Relaxed structures from a DFT study of Sc on Hf's site near the interface of monoclinic HfO2(001) on amorphous SiO2

They can include metastable forms and reference structures, such as a clean host or a free molecule. Learned potentials proposed many of the starting structures, and made any amorphous part.

A periodic cell (Hf99O356ScSi78, charge +1), relaxed in HSE06:
534
Lattice="11.5873 11.5557 0 -11.3424 11.5557 0 0 0 26.6217" pbc="T T T"
O 0.521 4.091 0.023
O -0.973 1.794 0.112
O 3.033 8.58 0.128
O -3.451 8.809 0.096
O 7.965 8.838 0.102
O -7.981 11.336 0.071
O 3.451 11.295 0.09
O -0.83 13.355 0.104
O 0.667 15.611 0.052
O 3.022 20.188 0.073
O 1.333 18.277 0.214
O -5.124 15.689 0.334
O 6.27 15.682 0.306
O -1.835 5.238 0.522
O 0.69 9.183 0.45
O 2.922 13.831 0.519
O -1.682 16.84 0.515
O 0.737 20.848 0.515
O 5.537 7.013 0.6
O -3.863 11.819 0.604
O 7.583 11.782 0.627
O -8.577 13.853 0.577
O -5.985 7.019 0.737
Hf -5.755 11.409 0.7
Hf 5.692 11.387 0.699
Hf 3.691 18.323 0.929
Hf -1.416 8.975 0.958
Hf -1.324 20.552 0.982
Hf 0.777 2.181 1.229
Sc 3.762 6.875 1.25
Hf 0.922 13.767 1.222
Hf -3.725 4.456 1.254
Hf -3.53 16.024 1.274
Hf -2.2 12.328 1.415
Hf 9.242 12.314 1.42
Hf 4.842 14.726 1.388
Hf -9.034 10.077 1.542
Hf -6.567 14.774 1.468
Hf 0.072 5.492 1.643
Hf 6.835 7.955 1.637
Hf 2.447 10.087 1.585
Hf 0.273 17.125 1.584
Hf -4.619 7.977 1.665
O -10.135 11.843 1.781
O 1.337 11.84 1.776
O -2.992 14.218 1.84
O 8.437 14.215 1.818
O 3.753 16.451 1.758
O 3.743 4.93 1.858
O -5.562 9.728 1.888
O 5.861 9.698 1.893
O -0.771 7.302 1.985
O -0.693 18.889 2.01
O -1.316 10.658 2.379
O 10.141 10.668 2.406
O -5.842 12.988 2.394
O 5.6 12.992 2.366
O 0.912 3.742 2.543
O -3.7 6.15 2.451
O 1.045 15.313 2.54
O -3.587 17.71 2.473
O -8.158 8.342 2.553
O 3.284 8.382 2.634
O -0.634 1.71 2.749
O 1.671 6.265 2.718
O -2.798 8.631 2.702
O 8.628 8.643 2.72
O -0.499 13.277 2.737
O -7.579 10.95 2.766
O 3.884 10.95 2.787
O 6.437 15.559 2.828
O 1.806 17.808 2.829
O -5.001 15.545 2.853
O -1.135 5.07 3.208
O 1.232 9.713 3.246
O 3.674 14.396 3.225
O -1.014 16.647 3.215
O -3.175 12.085 3.283
O 8.264 12.084 3.288
O -7.783 14.396 3.261
O 1.396 21.274 3.261
O 5.793 7.503 3.394
O -5.552 7.568 3.474
Hf 2.651 4.619 3.676
Hf -1.97 6.955 3.714
Hf -6.609 9.334 3.741
Hf -11.106 11.524 3.663
Hf 0.348 11.541 3.656
Hf -4.169 13.816 3.713
Hf 7.281 13.828 3.693
Hf 2.755 16.163 3.698
Hf -1.831 18.507 3.712
Hf 4.866 9.334 3.763
Hf -7.354 12.588 4.046
Hf 4.106 12.604 4.041
Hf 1.768 7.916 4.137
Hf -2.784 10.275 4.1
Hf 8.685 10.272 4.106
Hf 1.908 19.47 4.131
Hf -0.585 3.295 4.19
Hf -5.14 5.675 4.174
Hf -0.469 14.895 4.159
Hf -5.016 17.224 4.186
O -9.391 12.326 4.415
O 2.073 12.321 4.409
O -2.593 3.012 4.514
O 4.335 5.349 4.522
O -4.792 10.008 4.461
O 6.68 9.967 4.478
O -2.466 14.57 4.524
O 4.457 16.935 4.476
O -0.236 7.531 4.557
O -0.1 19.1 4.568
O -0.911 10.539 5.039
O 10.561 10.541 5.049
O 5.998 12.858 5.036
O 1.322 3.623 5.105
O -3.229 5.92 5.101
O -5.462 12.857 5.051
O 1.44 15.182 5.097
O -3.12 17.479 5.116
O -7.804 8.241 5.15
O 3.653 8.239 5.174
O -0.294 1.454 5.343
O -7.07 10.709 5.341
O -0.174 13.009 5.335
O 2.071 6.072 5.374
O -2.5 8.369 5.359
O 4.401 10.711 5.35
O -4.718 15.323 5.402
O 6.743 15.324 5.383
O 2.206 17.621 5.413
O -2.369 19.927 5.375
O -0.957 4.375 5.946
O 1.368 8.967 5.899
O -3.171 11.287 5.916
O 8.294 11.288 5.92
O -7.727 13.579 5.918
O 3.729 13.594 5.897
O -0.831 15.936 5.948
O 1.502 20.517 5.913
O -5.493 6.582 6.04
O 5.963 6.62 6.027
Hf 1.616 1.727 6.297
Hf -2.974 4.043 6.349
Hf -0.604 8.612 6.343
Hf 6.298 10.948 6.306
Hf -5.17 10.954 6.3
Hf 1.726 13.283 6.287
Hf -0.471 20.163 6.348
Hf 3.937 6.351 6.378
Hf -2.844 15.601 6.357
Hf 4.064 17.905 6.377
Hf -8.346 9.645 6.746
Hf -1.431 11.966 6.715
Hf 10.035 11.961 6.722
Hf -6.011 14.302 6.735
Hf 5.452 14.3 6.721
Hf 0.785 5.053 6.787
Hf -3.759 7.342 6.794
Hf 3.118 9.645 6.75
Hf 0.907 16.613 6.79
Hf -3.63 18.899 6.797
O -9.315 11.434 7.045
O 2.148 11.435 7.039
O -4.737 9.117 7.103
O 6.737 9.122 7.119
O -2.358 13.783 7.142
O 9.108 13.783 7.136
O 4.501 16.081 7.137
O 4.392 4.535 7.16
O -0.138 6.847 7.226
O -0.014 18.403 7.239
O -0.58 10.267 7.636
O -0.454 21.823 7.646
O 1.664 3.345 7.716
O -5.126 12.595 7.666
O 6.338 12.594 7.657
O 1.78 14.899 7.706
O -2.889 5.646 7.758
O -7.455 7.95 7.761
O 4.008 7.95 7.774
O -2.766 17.206 7.762
O -6.67 10.512 7.931
O 4.793 10.507 7.931
O 0.235 12.833 7.945
O 0.117 1.279 7.952
O 2.453 5.908 8.023
O -2.101 8.183 8.025
O -4.307 15.168 8.003
O 7.153 15.168 7.988
O 2.582 17.463 8.035
O -1.978 19.737 8.037
O 2.006 9.288 8.494
O -2.512 11.625 8.513
O 8.953 11.626 8.517
O 4.409 13.98 8.53
O 2.139 20.847 8.502
O -0.3 4.698 8.606
O -7.051 13.985 8.551
O -0.182 16.253 8.61
O -4.791 7.03 8.671
O 6.669 7.023 8.674
Hf -5.792 8.802 8.943
Hf 5.676 8.798 8.948
Hf -10.366 11.104 8.882
Hf 1.094 11.103 8.875
Hf -3.425 13.415 8.912
Hf 8.044 13.42 8.907
Hf 3.332 4.205 8.982
Hf 3.453 15.757 8.971
Hf -1.225 6.503 9.065
Hf -1.106 18.056 9.072
Hf -6.637 12.145 9.296
Hf 4.828 12.146 9.286
Hf 0.168 2.887 9.381
Hf -4.359 5.201 9.433
Hf -2.087 9.82 9.363
Hf 9.38 9.82 9.368
Hf 0.282 14.441 9.372
Hf -4.237 16.754 9.44
Hf 2.495 7.548 9.458
Hf 2.615 19.103 9.457
O -4.073 9.533 9.73
O 7.396 9.526 9.742
O -8.632 11.811 9.673
O 2.833 11.806 9.662
O -1.819 2.432 9.871
O 0.531 7.097 9.919
O -1.701 13.977 9.877
O -6.242 16.445 9.874
O 5.223 16.447 9.853
O 0.652 18.651 9.924
O -0.208 10.131 10.197
O -0.083 21.686 10.203
O 2.029 3.179 10.315
O -4.754 12.397 10.262
O 6.712 12.399 10.252
O 2.142 14.736 10.297
O -2.493 5.368 10.379
O -7.035 7.736 10.386
O 4.432 7.735 10.393
O -2.374 16.91 10.372
O -6.326 10.227 10.514
O 5.143 10.23 10.513
O 0.592 12.543 10.541
O -4.003 14.84 10.539
O 7.467 14.846 10.524
O 0.473 0.99 10.551
O 2.834 5.604 10.633
O 2.962 17.154 10.627
O -1.77 7.911 10.723
O -1.65 19.463 10.736
O 2.113 8.834 11.096
O -2.495 10.953 11.133
O 8.971 10.954 11.135
O -7.021 13.168 11.081
O 4.441 13.18 11.056
O 2.236 20.387 11.102
O -0.092 15.419 11.246
O -0.207 3.874 11.253
O -4.744 6.119 11.503
Hf -9.019 12.768 11.541
Hf 2.443 12.771 11.523
O -4.619 17.682 11.525
Hf -2.243 3.631 11.585
Hf 4.715 5.927 11.632
Hf -4.405 10.466 11.605
Hf 7.062 10.467 11.609
Hf -2.127 15.176 11.588
Hf 4.835 17.479 11.62
Hf 0.109 8.252 11.707
Hf 0.235 19.806 11.711
Hf -0.711 11.539 11.828
Hf 10.756 11.536 11.833
Hf -5.214 13.758 11.806
Hf 6.252 13.76 11.788
Hf -7.613 9.466 11.902
Hf 3.851 9.475 11.897
Hf 1.556 4.597 12.042
Hf 1.671 16.151 12.022
O -8.449 11.136 12.349
O 3.016 11.145 12.339
Hf -3.069 7.036 12.403
O -3.944 8.767 12.375
O 7.518 8.775 12.395
Hf -2.94 18.604 12.42
O -6.334 15.415 12.494
O 5.134 15.426 12.467
O 1.454 6.88 12.572
O 1.582 18.419 12.559
O -0.446 9.841 12.701
O -0.334 21.393 12.706
O -1.712 13.207 12.803
O 9.76 13.215 12.789
O 2.663 14.455 12.835
O 2.545 2.898 12.866
O -4.141 12.231 12.886
O 7.33 12.238 12.872
O -7.466 7.703 12.995
O 4.002 7.72 12.996
O -3.728 14.63 13.05
O 7.737 14.636 13.029
O -2.122 4.956 13.084
O -6.012 10.519 13.086
O 5.447 10.529 13.088
O 0.808 12.221 13.145
O -2.011 16.525 13.063
O -1 7.084 13.189
O -10.653 12.207 13.155
O -0.861 18.638 13.187
O 3.282 5.406 13.266
O 3.405 16.941 13.26
Si 4.118 14.688 13.526
Si 2.711 6.897 13.586
O -6.571 13.163 13.628
O 4.901 13.181 13.58
Si 8.373 13.272 13.637
Si -7.34 14.675 13.561
O 0.581 16.333 13.638
Si 2.831 18.431 13.582
O 0.462 4.79 13.655
Si -3.098 13.263 13.656
Si -0.889 5.592 13.943
Si -0.767 17.138 13.922
Si -6.313 11.607 14.248
Si 5.146 11.639 14.229
O 1.6 9.846 14.264
O 1.709 21.367 14.265
O -3.465 6.932 14.367
O -3.276 18.52 14.399
Si -10.646 11.275 14.467
Si 0.811 11.297 14.462
O -0.698 11.025 15.043
O 4.03 15.102 15.036
O 2.3 7.43 15.058
O -7.543 11.034 15.082
O 10.778 11.023 15.058
O 3.907 11.11 15.075
O -7.407 15.145 15.059
O 2.401 18.947 15.055
O -3.158 13.239 15.278
O 8.327 13.259 15.258
O -5.21 11.799 15.399
O 6.251 11.851 15.373
O -1.074 5.399 15.543
Si 1.619 8.826 15.534
O -2.49 9.079 15.53
O -0.974 16.909 15.51
Si 1.711 20.339 15.531
O 8.931 9.15 15.596
O -9.83 11.945 15.717
O 1.605 11.982 15.717
Si -3.293 7.674 15.77
Si -3.108 19.24 15.815
O 0.078 8.675 15.965
Si -1.124 9.775 15.994
O 0.164 20.198 15.954
Si -1 21.342 16.023
Si -4.461 12.938 16.248
Si 7.012 12.984 16.217
Si -8.575 11.096 16.304
Si 2.881 11.164 16.302
O -4.728 7.977 16.43
O 6.138 14.348 16.418
O 6.798 7.812 16.522
O -5.362 14.281 16.464
Si -6.747 15.132 16.521
Si 4.741 15.186 16.467
O -9.025 9.57 16.673
O 2.46 9.629 16.673
O 4.88 16.764 16.761
O 4.791 5.125 16.912
O -2.538 6.851 16.973
Si -1.066 17.395 17.04
O -2.24 18.492 16.986
Si -1.278 5.854 17.079
O -1.29 10.329 17.486
O 10.267 10.342 17.52
O -7.866 14.479 17.473
O 3.667 14.571 17.487
O 0.347 18.037 17.497
O 0.04 6.633 17.597
O 4.523 7.726 17.582
O -7.952 11.839 17.581
O 3.494 11.925 17.572
O -6.898 7.721 17.723
O -4.139 12.339 17.711
O 7.321 12.368 17.675
Si -5.397 8.355 17.834
Si 6.012 8.357 17.8
O 6.267 9.945 17.807
Si 4.12 6.191 17.932
O 2.528 6.033 17.993
O -5.207 9.941 18.007
Si 4.333 17.708 17.964
O -1.475 4.684 18.227
O -1.356 16.245 18.18
O 2.768 17.519 18.236
Si -8.312 13.217 18.356
Si 3.183 13.315 18.351
O 1.604 13.387 18.647
O 1.458 1.662 18.683
Si 1.153 6.416 18.732
Si 7 11.106 18.666
Si -4.439 11.135 18.78
Si 1.31 17.914 18.778
Si -1.406 10.63 19.05
Si 10.028 10.601 19.08
O -4.779 7.689 19.191
O 5.162 17.185 19.246
O 6.441 7.843 19.294
O 8.423 10.681 19.328
O 4.74 5.832 19.38
O -2.99 10.736 19.407
O -0.59 11.98 19.369
O 10.792 11.96 19.482
O 1.355 7.766 19.581
O 1.394 19.305 19.571
Si -0.753 4.404 19.685
O 0.643 5.229 19.702
O -7.422 13.294 19.684
O 4.082 13.351 19.676
Si -0.715 15.97 19.667
O 5.916 11.423 19.816
Si 0.487 13.099 19.786
O 0.676 16.796 19.76
Si 0.35 1.47 19.852
O -0.691 9.445 19.9
O -0.429 2.864 19.988
O -5.461 11.53 19.967
O -0.384 14.432 19.981
O -0.644 20.964 19.953
Si -5.29 6.427 20.056
Si 5.927 6.583 20.161
O -4.049 5.462 20.35
Si 0.765 8.98 20.437
O -9.689 10.132 20.446
O 1.845 10.197 20.391
O -4.166 17.153 20.361
Si 0.811 20.478 20.484
Si 4.945 12.399 20.643
Si -6.585 12.401 20.723
O -1.724 16.43 20.846
O -1.644 4.877 20.955
O 1.311 12.641 21.121
O -10.194 12.56 21.206
O -5.995 6.823 21.473
Si 2.202 11.334 21.505
O 3.805 11.616 21.522
O 5.99 13.296 21.47
Si -3.158 16.656 21.514
Si -3.111 5.015 21.581
O 5.285 6.944 21.625
Si -9.313 11.235 21.581
O -7.71 11.546 21.552
O -5.723 13.406 21.631
O 0.625 8.539 21.998
O 5.376 15.754 21.991
O 0.676 20.002 22.032
O -3.804 15.276 22.119
O -6.387 15.891 22.143
O 7.899 15.151 22.17
Si 6.396 14.556 22.369
Si -5.292 14.714 22.431
Si 5.163 17.258 22.556
Si 4.927 5.842 22.749
O -3.152 6.184 22.728
O -3.082 17.813 22.665
O 1.683 10.749 22.942
O -9.793 10.595 23.015
O 3.667 17.359 23.093
Si 0.81 9.428 23.326
Si 0.857 20.848 23.396
O 3.522 6.09 23.511
O -5.472 5.854 23.854
O 6.194 13.997 23.886
O -5.324 17.417 23.926
O -0.594 21.279 23.943
Si -4.078 6.612 24.001
O -0.63 9.755 23.956
O -5.385 14.263 23.991
Si -3.929 18.197 24
O 1.599 4.584 24.252
O -4.337 8.177 24.253
O 7.108 8.193 24.257
O -1.159 12.209 24.324
O 10.298 12.173 24.32
O -0.288 2.898 24.413
O -0.105 14.516 24.42
O 1.852 16.185 24.36
O 1.587 8.598 24.484
O -3.133 10.389 24.497
O 8.274 10.418 24.504
Si 3.358 16.697 24.547
O 3.667 12.96 24.587
O -7.853 13.17 24.64
O 1.469 19.944 24.588
Si 3.001 5.153 24.703
O -0.851 5.407 24.713
Si -1.602 10.723 24.793
Si 9.814 10.702 24.799
O -0.595 17.041 24.756
Si 4.947 13.956 24.891
O 4.284 15.416 24.917
Si 0.233 4.278 25.036
Si -6.582 14.139 25.028
Si 0.473 15.884 25.064
Si -0.373 1.534 25.224
O 4.055 4.065 25.229
Si -0.226 13.142 25.208
O -3.353 6.049 25.346
Si -4.149 9.408 25.301
Si 7.275 9.422 25.308
O -3.149 17.601 25.282
O -5.47 10.192 25.743
O 5.941 10.194 25.73
O -10.201 12.623 25.711
O 1.274 12.618 25.681
O 3.587 17.74 25.699
Si -1.802 6.156 25.778
Si -1.619 17.758 25.769
O -1.216 7.612 26.031
Si 2.909 12.631 25.981
Si -8.564 12.682 26.021
O -1.157 19.258 26.02
O 2.698 6.061 26.12
Si 1.614 8.336 26.05
Si 1.518 19.756 26.186
O 1.381 6.632 26.272
O -1.416 10.696 26.406
O 9.992 10.725 26.416
O -6.152 13.425 26.425
O 5.339 13.356 26.367
